Simulation summary

According to GGA-PBEsol, La-doped wurtzite Al0.75Sc0.25N with La on 16.7% of cation sites ((0001) thin film under +3% biaxial strain, one quasirandom Al28Sc12La8N48 supercell) (remark: not checked against measurements) has a basal-plane static dielectric constant at fixed strain of 14.06 and a static relative permittivity εr along c at constant strain of 19.05.
According to HSE, (Be, Ge)-codoped w-AlN with Be on 25% and Ge on 25% of cation sites (zero stress, one Al24Be12Ge12N48 special quasirandom structure (SQS)) has a basal-plane static dielectric constant at fixed strain of 9.06 and a static relative permittivity εr along c at constant strain of 10.15.
According to DFT-LDA, (Mg, Hf)-codoped w-AlN with Mg on 16.7% and Hf on 16.7% of cation sites ((0001) thin film under +3% biaxial strain, one quasirandom Al32Mg8Hf8N48 supercell) (remark: not checked against measurements) has a basal-plane static dielectric constant at fixed strain of 9.71 and a static relative permittivity εr along c at constant strain of 15.86.
At the r²SCAN level, wurtzite AlN with Ga on 66.7% of the cation sites (stress-free, one quasi-random Ga32Al16N48 cell) shows a basal-plane static dielectric constant at fixed strain of 8.95 and a static relative permittivity εr along c at constant strain of 10.03.
According to r²SCAN+rVV10, Gd-doped wurtzite Al0.83Sc0.17N with Gd on 16.7% of cation sites (zero stress, one Al32Sc8Gd8N48 special quasirandom structure (SQS)) has a basal-plane static dielectric constant at fixed strain of 10.27 and a static relative permittivity εr along c at constant strain of 12.98.
At the r²SCAN+rVV10 level, wurtzite ZnO with Mg on 50% of the cation sites, with the dopants filling adjacent basal planes in turn (stress-free, Zn24Mg24O48 cell) (remark: not checked against measurements) shows a basal-plane static dielectric constant at fixed strain of 6.90 and a static relative permittivity εr along c at constant strain of 7.59.
According to GGA-PBEsol, B-doped wurtzite AlN with B on 16.7% of cation sites (zero stress, one Al40B8N48 special quasirandom structure (SQS)) has a basal-plane static dielectric constant at fixed strain of 8.98 and a static relative permittivity εr along c at constant strain of 10.50.
At the DFT-LDA level, wurtzite Al0.67Sc0.33N with Y on 8.33% of the cation sites ((0001) film at +3% biaxial strain, one quasi-random Al28Sc16Y4N48 cell) (remark: not checked against measurements) shows a basal-plane static dielectric constant at fixed strain of 10.91 and a static relative permittivity εr along c at constant strain of 20.86.
According to DFT-LDA, La-doped wurtzite Al0.67Sc0.33N with La on 12.5% of cation sites (zero stress, one Al26Sc16La6N48 special quasirandom structure (SQS)) has a basal-plane static dielectric constant at fixed strain of 12.54 and a static relative permittivity εr along c at constant strain of 16.67.
According to DFT-LDA, wurtzite Al0.67Sc0.33N with Ga on 8.33% of the cation sites (stress-free, one quasi-random Al28Sc16Ga4N48 cell) has a basal-plane static dielectric constant at fixed strain of 9.95 and a static relative permittivity εr along c at constant strain of 13.84.
At the r²SCAN level, wurtzite AlN with Mg on 8.33% of the cation sites and Ge on 8.33% of the cation sites (stress-free, one quasi-random Al40Mg4Ge4N48 cell) shows a basal-plane static dielectric constant at fixed strain of 8.02 and a static relative permittivity εr along c at constant strain of 9.39.
At the r²SCAN level, wurtzite Al0.83Sc0.17N with compensating vacancies on 4.17% of the cation sites and compensating vacancies on 4.17% of the N sites (stress-free, one quasi-random Al38Sc8N46 cell) shows a basal-plane static dielectric constant at fixed strain of 8.79 and a static relative permittivity εr along c at constant strain of 12.68.
According to r²SCAN+rVV10, wurtzite Ga0.75Sc0.25N with Y on 2.08% of the cation sites (stress-free, one quasi-random Ga35Sc12YN48 cell) (remark: not checked against measurements) has a basal-plane static dielectric constant at fixed strain of 10.53 and a static relative permittivity εr along c at constant strain of 12.79.
According to HSE, (Ca, Hf)-codoped w-Al0.67Sc0.33N with Ca on 8.33% and Hf on 8.33% of cation sites (zero stress, one Al24Sc16Hf4Ca4N48 special quasirandom structure (SQS)) has a basal-plane static dielectric constant at fixed strain of 9.92 and a static relative permittivity εr along c at constant strain of 15.66.
At the GGA-PBEsol level, wurtzite Al0.75Sc0.25N with Zn on 4.17% of the cation sites and Si on 4.17% of the cation sites (stress-free, one quasi-random Al32Sc12Si2Zn2N48 cell) shows a basal-plane static dielectric constant at fixed strain of 9.81 and a static relative permittivity εr along c at constant strain of 13.07.
At the HSE level, wurtzite GaN with La on 41.7% of the cation sites (stress-free, one quasi-random Ga28La20N48 cell) (remark: not checked against measurements) shows a basal-plane static dielectric constant at fixed strain of 19.77 and a static relative permittivity εr along c at constant strain of 20.74.
According to HSE, (Zn, Nb)-codoped w-GaN with Zn on 8.33% and Nb on 4.17% of cation sites (zero stress, one Ga42Zn4Nb2N48 special quasirandom structure (SQS)) (remark: not checked against measurements) has a basal-plane static dielectric constant at fixed strain of 9.95 and a static relative permittivity εr along c at constant strain of 11.16.
At the r²SCAN+rVV10 level, Er-doped wurtzite GaN with Er on 25% of cation sites (zero stress, one Ga36Er12N48 special quasirandom structure (SQS)) (remark: not checked against measurements) shows a basal-plane static dielectric constant at fixed strain of 10.69 and a static relative permittivity εr along c at constant strain of 12.97.
At the r²SCAN level, wurtzite AlN with Fe on 16.7% of the cation sites (stress-free, one quasi-random Al40Fe8N48 cell) (remark: an electronic state is unsure) shows a basal-plane static dielectric constant at fixed strain of 8.81 and a static relative permittivity εr along c at constant strain of 10.43.
According to DFT-LDA, wurtzite GaN with Gd on 33.3% of the cation sites ((0001) film at +1% biaxial strain, one quasi-random Ga32Gd16N48 cell) (remark: not checked against measurements) has a basal-plane static dielectric constant at fixed strain of 12.42 and a static relative permittivity εr along c at constant strain of 16.09.
According to HSE, Lu-doped wurtzite AlN with Lu on 33.3% of cation sites (zero stress, one Al32Lu16N48 special quasirandom structure (SQS)) has a basal-plane static dielectric constant at fixed strain of 9.18 and a static relative permittivity εr along c at constant strain of 12.22.
At the r²SCAN+rVV10 level, wurtzite AlN with Zn on 25% of the cation sites and Si on 25% of the cation sites (stress-free, one quasi-random Al24Zn12Si12N48 cell) shows a basal-plane static dielectric constant at fixed strain of 8.91 and a static relative permittivity εr along c at constant strain of 9.86.
At the GGA-PBEsol level, Lu-doped wurtzite GaN with Lu on 16.7% of cation sites ((0001) thin film under +3% biaxial strain, one quasirandom Ga40Lu8N48 supercell) (remark: not checked against measurements) shows a basal-plane static dielectric constant at fixed strain of 11.63 and a static relative permittivity εr along c at constant strain of 13.75.
At the r²SCAN+rVV10 level, wurtzite GaN with Sc on 25% of the cation sites ((0001) film at +3% biaxial strain, one quasi-random Ga36Sc12N48 cell) (remark: not checked against measurements) shows a basal-plane static dielectric constant at fixed strain of 11.24 and a static relative permittivity εr along c at constant strain of 14.42.
At the r²SCAN level, (Ca, Zr)-codoped w-AlN with Ca on 12.5% and Zr on 12.5% of cation sites (zero stress, one Al36Ca6Zr6N48 special quasirandom structure (SQS)) shows a basal-plane static dielectric constant at fixed strain of 9.68 and a static relative permittivity εr along c at constant strain of 12.31.
According to r²SCAN, Mg-doped wurtzite ZnO with Mg on 4.17% of cation sites (zero stress, one Zn46Mg2O48 special quasirandom structure (SQS)) (remark: not checked against measurements) has a basal-plane static dielectric constant at fixed strain of 8.59 and a static relative permittivity εr along c at constant strain of 9.45.
At the GGA-PBEsol level, (Na, B)-codoped w-ZnO with Na on 4.17% and B on 4.17% of cation sites (zero stress, one Zn44Na2B2O48 special quasirandom structure (SQS)) (remark: not checked against measurements) shows a basal-plane static dielectric constant at fixed strain of 10.17 and a static relative permittivity εr along c at constant strain of 10.66.
At the r²SCAN+rVV10 level, (Mg, Sn)-codoped w-GaN with Mg on 8.33% and Sn on 8.33% of cation sites (zero stress, one Ga40Mg4Sn4N48 special quasirandom structure (SQS)) (remark: not checked against measurements) shows a basal-plane static dielectric constant at fixed strain of 9.89 and a static relative permittivity εr along c at constant strain of 11.14.
At the HSE level, (In, Gd)-codoped w-AlN with In on 16.7% and Gd on 16.7% of cation sites (zero stress, one Al32In8Gd8N48 special quasirandom structure (SQS)) shows a basal-plane static dielectric constant at fixed strain of 9.74 and a static relative permittivity εr along c at constant strain of 11.65.
At the r²SCAN level, Y-doped wurtzite GaN with Y on 8.33% of cation sites ((0001) thin film under -1% biaxial strain, one quasirandom Ga44Y4N48 supercell) (remark: not checked against measurements) shows a basal-plane static dielectric constant at fixed strain of 9.93 and a static relative permittivity εr along c at constant strain of 11.44.
At the GGA-PBEsol level, (Zn, Hf)-codoped w-AlN with Zn on 16.7% and Hf on 16.7% of cation sites ((0001) thin film under +3% biaxial strain, one quasirandom Al32Zn8Hf8N48 supercell) (remark: not checked against measurements) shows a basal-plane static dielectric constant at fixed strain of 10.69 and a static relative permittivity εr along c at constant strain of 16.22.
According to r²SCAN, wurtzite-structure ZnO ((0001) layer biaxially strained by -3%) (remark: not checked against measurements) has a basal-plane static dielectric constant at fixed strain of 8.42 and a static relative permittivity εr along c at constant strain of 9.05.